DFT results

Formula & Case & Theory & Remark & Nd incorporation energy from hexagonal Nd$_{2}$O$_{3}$ with monoclinic ZrO$_{2}$ formed [eV per Nd] \\
\hline
a free-standing (001) film of 6 cation layers cut from monoclinic (P21/c) ZrO2 & 2×1 cell, bare, doped with 2 Nd for Zr and 1 O vacancy per 54 Å² cell, dopants in the middle layers & one-shot HSE06 on r2SCAN+rVV10 orbitals and geometries & not checked against measurements; the doped film is only metastable; includes a rearrangement of a face & 0.349 \\